Calculated properties

Calculations on the reaction Me* → CH2* + H* (ligand's decomposition on a metal; following CH4 → Me* + H) on bare Pt(111) surface (A = 1.07 nm² per surface cell) with r2SCAN+rVV10 (remark: its electronic state is in doubt) yield an activation barrier of 0.70 eV and a reverse barrier of 0.61 eV. With r2SCAN on r2SCAN+rVV10 geometries, we obtain for the reaction Si-N + CH3OH → Si-OCH3 + H-N of one molecule with one Si-N bond in amorphous Si2N2O network (for the bond with the lowest-energy transition state found) (remark: barely checked against measurements; a learned potential made the glass; probably about 0.2 eV too low, to judge by coupled cluster on molecules; the attacked bond doesn't fully break; includes the molecule's move from another atom, where it may react more easily) an activation barrier (from the molecule's lowest state beside the bond) of 1.05 eV. Calculations on the reaction P (second layer) + Si (top layer) → P (top layer) + Si (second layer) (direct exchange between the top two layers; the two bonded atoms swap places directly, with no adatom or vacancy to help) on clean Si(001)-2×1, strained by +1.5% in its plane (2.44 nm² cell) with rev-vdW-DF2//r2SCAN+rVV10 (remark: not checked against measurements; a bare dimer is flat rather than buckled in some state; a higher saddle may lie on the way; its electronic state is in doubt; on this stretched face a flat dimer may be lower) yield an activation barrier (largest rise from a minimum to a saddle) of 1.41 eV and a reverse barrier (largest rise from a minimum to a saddle) of 1.97 eV. With HSE06-D3(BJ)//r2SCAN+rVV10, we obtain for the reaction Al-O-H* + Sn(NMe2)4 → Al-O-Sn(NMe2)3* + HNMe2 (next cycle's ligand exchange; following O-H* + AlMe3 → O-AlMe2* + CH4 and then O-AlMe2* + H2O → O-AlMe(OH)* + CH4 and then O-AlMe(OH)* + H2O → O-Al(OH)2* + CH4; the grafted Al is bonded to one O and one OH of the surface) on hydroxylated α-cristobalite SiO2(101) (single silanols, 4.9 OH/nm²) (in-plane supercell area of 1.63 nm²) (remark: r2SCAN+rVV10 missed its lab check on barriers; a barrierless path may exist; a lower path may exist; the starting surface has a lower form) an activation barrier (from the adsorbed state) of 0.27 eV, a transition-state energy (relative to the separated reactants) of -1.36 eV, a reverse barrier (from the adsorbed products) of 0.61 eV and an overall barrier (largest rise from any state to a later one, desorption included) of 0.69 eV. With ωB97M-V//r2SCAN+rVV10 with a CCSD(T) cluster correction, we obtain for the reaction GaCl3(g) + H* → GaCl2* + HCl(g) (exchange with a surface group; the two bonds swap partners) at a surface Ge atom on Ge(110)-H surface (A = 1.36 nm² per surface cell) (remark: not checked against measurements) an activation barrier (from the adsorbed state) of 1.58 eV, a transition-state energy (relative to the separated reactants) of 0.95 eV, a reverse barrier (from the adsorbed products) of 1.10 eV and an overall barrier (largest rise from any state to a later one, desorption included) of 1.58 eV. With RPBE//r2SCAN+rVV10, we obtain for the reaction Si-H* + Zr(MeCp)2Me(OMe) → Si-Zr(MeCp)2(OMe)* + CH4 (ligand exchange on a hydrogen-ended surface) on H-saturated Si(100)-2×1 (two H per dimer, one on each Si) (in-plane supercell area of 1.18 nm²) (remark: not checked against measurements; crowded by its periodic images) an activation barrier (from the adsorbed state) of 1.71 eV, a transition-state energy (relative to the separated reactants) of 2.17 eV, a reverse barrier (from the adsorbed products) of 1.70 eV and an overall barrier (largest rise from any state to a later one, desorption included) of 2.17 eV. With ωB97M-V//r2SCAN+rVV10, we obtain for the reaction O-Ta(NtBu)(NEt2)2* + H2O → O-Ta(NtBu)(NEt2)(OH)* + HNEt2 (co-reactant's ligand exchange; following O-H* + Ta(NtBu)(NEt2)3 → O-Ta(NtBu)(NEt2)2* + HNEt2; the grafted Ta is bonded to one O of the surface) on amorphous Ta2O5 with 4.7 OH per nm² (1.27 nm² cell) (remark: r2SCAN+rVV10 missed its lab check on barriers; one patch of a glass that a learned potential made; the starting surface has a lower form) an activation barrier (from the adsorbed state) of 0.42 eV, a transition-state energy (relative to the separated reactants) of -0.30 eV, a reverse barrier (from the adsorbed products) of 0.96 eV and an overall barrier (largest rise from any state to a later one, desorption included) of 0.91 eV. With HSE06-D3(BJ)//r2SCAN+rVV10, we obtain for the reaction N-AlMe(OiPr)* + NH2 → N-Al(NH2)(OiPr)* + Me (ligand's substitution by a radical; following N-H* + AlMe2(OiPr) → N-AlMe(OiPr)* + CH4; the grafted Al is bonded to one N and one NH2 of the surface) on AlN(10-10), with one NH2 on each top Al and one H on each top N (0.93 nm² cell) (remark: not checked against measurements) an activation barrier (from the adsorbed state) of 1.27 eV, a transition-state energy (relative to the separated reactants) of 0.90 eV and a reverse barrier (from the adsorbed products) of 2.30 eV. Calculations on the reaction OH* + MeOH → OMe* + H2O (surface group's replacement) on hydroxylated hexagonal La2O3(0001), with 10.0 OH per nm² (1.20 nm² cell) with RPBE//r2SCAN+rVV10 (remark: not checked against measurements; a higher saddle may lie on the way; the barrier may be largely the molecule's release from another site; the saddle covers only part of the step) yield an activation barrier (from the adsorbed state) of 0.59 eV, a transition-state energy (relative to the separated reactants) of 0.31 eV, a reverse barrier (from the adsorbed products) of 0.14 eV and an overall barrier (largest rise from any state to a later one, desorption included) of 0.59 eV. With rev-vdW-DF2//r2SCAN+rVV10, we obtain for the etch step PF3(g) → F (on 1 Al) + PF2 (on 1 O) (PF3 breaking its P-F bond) on clean a-Al2O3 surface (simulation cell of 1.11 nm²) (remark: not checked against measurements; one patch of a glass that a learned potential made) an activation barrier (from the adsorbed state) of 0.06 eV, a transition-state energy (relative to the separated reactants) of -0.64 eV and a reverse barrier of 1.39 eV. With r2SCAN+rVV10, we obtain for the ligand transfer Cl* + Zn(C2H5)2 → C2H5* + ZnCl(C2H5), which hands C2H5 to a top Pd atom (originally bonded to 4 Cl) on (110) facet of α-PdCl2 (surface area of 1.55 nm² per cell) (remark: this method missed its lab check on barriers) an activation barrier (from the adsorbed state) of 0.71 eV, a transition-state energy (relative to the separated reactants) of -0.03 eV, a reverse barrier (from the adsorbed products) of 1.13 eV and an overall barrier (largest rise from any state to a later one, desorption included) of 0.87 eV. With ωB97M-V//r2SCAN+rVV10, we obtain for the reaction H(g) + F* → HF(g) (abstraction by a radical) at a surface Si atom on otherwise H-covered 4H-SiC(11-20) (adjacent C-H group, surface supercell of 1.07 nm²) (remark: r2SCAN+rVV10 missed its lab check on barriers; a barrierless path may exist; a lower path may exist) an activation barrier (from the adsorbed state) of 1.81 eV, a transition-state energy (relative to the separated reactants) of 1.85 eV, a reverse barrier (from the adsorbed products) of 1.21 eV and an overall barrier (largest rise from any state to a later one, desorption included) of 1.85 eV. With r2SCAN+rVV10, we obtain for the reaction AlMe3 → AlMe2* + Me* (dissociative adsorption) on clean anatase-TiO2(101) (in-plane supercell area of 1.16 nm²) (remark: this method missed its lab check on barriers) an activation barrier (from the adsorbed state) of 0.36 eV, a transition-state energy (relative to the separated reactants) of -1.31 eV and a reverse barrier of 0.56 eV. Calculations on the reaction O-H* + ZnEt2 → O-ZnEt* + C2H6 (first ligand exchange) on hydroxylated m-ZrO2(-111) (2.3 terminal OH, 2.3 bridging OH and 2.3 H2O per nm²) (A = 1.33 nm² per surface cell) with ωB97M-V//r2SCAN+rVV10 (remark: r2SCAN+rVV10 missed its lab check on barriers; other bonds change too) yield an activation barrier (from the adsorbed state) of 0.65 eV, a transition-state energy (relative to the separated reactants) of -0.42 eV, a reverse barrier (from the adsorbed products) of 1.31 eV and an overall barrier (largest rise from any state to a later one, desorption included) of 0.65 eV. With rev-vdW-DF2//r2SCAN+rVV10, we obtain for the etch step (*N)3Si(NH2) + HF(g) + H2O(g) → (*N)2SiF(NH2) + *NH + H2O(g) (HF breaking the Si-N back bond, with H2O as the proton's relay) on amorphous Si3N4 with 4.3 NH2 and 4.3 NH per nm² (at the Si that starts bonded to N at 1.72, N at 1.75, N at 1.77 and N at 1.77 Å, whose 1.77 Å bond breaks, 1.16 nm² cell) (remark: r2SCAN+rVV10 missed its lab check on barriers; a higher saddle may lie on the way; a lower path may exist; a proton is already shared or passed in the adsorbed state; its edge-sharing tetrahedra may be unusually reactive; one patch of a glass that a learned potential made; one site of one small amorphous model; the surface is metastable, as it has a lower form) an activation barrier (from the adsorbed state) of 1.91 eV. Calculations on the reaction O-H* + WF6 → O-WF5* + HF (first ligand exchange) on GaN(0001), with OH on three in four of the top Ga atoms and H2O on the rest (1.05 nm² cell) with rev-vdW-DF2//r2SCAN+rVV10 (remark: r2SCAN+rVV10 missed its lab check on barriers; a higher saddle may lie on the way; other bonds change too; the polar slab has an unscreened field) yield an activation barrier (from the adsorbed state) of 1.05 eV, a transition-state energy (relative to the separated reactants) of -0.29 eV, a reverse barrier (from an intermediate) of 1.08 eV and an overall barrier (largest rise from any state to a later one, desorption included) of 1.05 eV. With RPBE//r2SCAN+rVV10, we obtain for the ligand transfer F* + TiBr4 → Br* + TiFBr3, which hands Br to a top Zn atom (originally bonded to 4 F and 1 O) on fluorinated wurtzite ZnO(10-10), with 11.9 F per nm² (1.34 nm² cell) (remark: r2SCAN+rVV10 missed its lab check on barriers; a higher saddle may lie on the way; a ligand has nearly transferred in the adsorbed state; a lower path may exist; the barrier may be largely the molecule's release from another site; the surface is metastable, as it has a lower form) an activation barrier (from the adsorbed state) of -0.69 eV and an overall barrier (largest rise from any state to a later one, desorption included) of 1.28 eV. Calculations on the reaction H(g) + F* → HF(g) (abstraction by a radical) at a surface C atom on otherwise H-terminated diamond (111) surface (adjacent C-H group, surface supercell of 0.88 nm²) with ωB97M-V//r2SCAN+rVV10 (remark: r2SCAN+rVV10 missed its lab check on barriers) yield an activation barrier (from the adsorbed state) of 1.03 eV, a transition-state energy (relative to the separated reactants) of 1.05 eV, a reverse barrier (from the adsorbed products) of 1.79 eV and an overall barrier (largest rise from any state to a later one, desorption included) of 1.05 eV. Calculations on the ligand transfer F* + SiBr(CH3)3 → Br* + SiF(CH3)3, which hands Br to a top Li atom (originally bonded to 5 F) on (100) LiF (surface area of 1.18 nm² per cell) with HSE06-D3(BJ)//r2SCAN+rVV10 (remark: r2SCAN+rVV10 missed its lab check on barriers) yield an activation barrier (from the adsorbed state) of 1.31 eV, a transition-state energy (relative to the separated reactants) of 0.72 eV and a reverse barrier (from the adsorbed products) of 0.76 eV. Calculations on the reaction NH3(g) + C2H5* → NH2* + C2H6(g) (exchange with a surface group; the molecule's H atom bonds to the surface group's C atom, and the rest of the molecule stays on the surface) at a surface In atom on H-terminated InN(0001) apart from the reaction site (θ(H) = 3/4, H adsorbed on a neighbouring In atom, in-plane cell area 1.30 nm²) with r2SCAN+rVV10 (remark: not checked against measurements) yield an activation barrier (from the adsorbed state) of 1.43 eV, a transition-state energy (relative to the separated reactants) of -0.15 eV and a reverse barrier (from the adsorbed products) of 0.50 eV. With r2SCAN on r2SCAN+rVV10 geometries, we obtain for the reaction Si-O + NH3 → Si-NH2 + H-O of one molecule with one Si-O bond in amorphous SiO_x (x = 1.5) in a supercell of composition Si44O66 (at a typical Si–O–Si linkage of 165°, breaking bond 1.61 Å, target Si bonded to 4 O, leaving O to 2 Si) (remark: barely checked against measurements; the glass is a bond-switching model; other bonds change too; probably about 0.2 eV too low, to judge by coupled cluster on molecules; includes the molecule's move from another atom, where it may react more easily) an activation barrier (from the molecule's lowest state beside the bond) of 2.60 eV. Calculations on the etch step *GaF3 + *O + HF(g) + H2O(g) → *GaF3-F + *O-H + H2O(g) (HF splitting its H-F bond over GaF3 and O, with H2O as the proton's relay) on fluorinated (010) surface of β-Ga2O3, with terminal and bridging F at 2.9 and 8.7 nm⁻² respectively (simulation cell of 1.37 nm²) with RPBE//r2SCAN+rVV10 (remark: not checked against measurements; a barrierless path may exist; a higher saddle may lie on the way; the saddle covers only a later part of the step; the surface is metastable, as it has a lower form) yield an activation barrier (from the adsorbed state) of 0.61 eV, a transition-state energy (relative to the separated reactants) of -0.66 eV and an overall barrier (largest rise from any state to a later one, desorption included) of 0.97 eV. With r2SCAN+rVV10, we obtain for the reaction OH* + HCOOH → O2CH* + H2O (surface group's replacement) on hydroxylated cubic bixbyite In2O3(111) with 3.4 bridging OH groups per nm² (A = 1.78 nm² per surface cell) (remark: not checked against measurements; no saddle was found; the barrier from the intact adsorbed state is unknown; the product isn't quite the equation's) an activation barrier (from the start of the path) of 0.00 eV and an overall barrier (largest rise from any state to a later one, desorption included) of 0.75 eV. Calculations on the reaction N-H* + Zr(NMe2)4 → N-Zr(NMe2)3* + HNMe2 (first ligand exchange) on TiN(111), with a full layer of NH in the places of the next N (0.93 nm² cell) with RPBE//r2SCAN+rVV10 (remark: r2SCAN+rVV10 missed its lab check on barriers; a higher saddle may lie on the way; crowded by its periodic images) yield an activation barrier (from the adsorbed state) of 1.94 eV, a transition-state energy (relative to the separated reactants) of 2.74 eV, a reverse barrier (from the adsorbed products) of 0.54 eV and an overall barrier (largest rise from any state to a later one, desorption included) of 2.74 eV.